First-principles data

1. Br6 Cs1 Mg1 Rb3 in R-3c: r2SCAN+rVV10 computed smallest direct gap 4.55 eV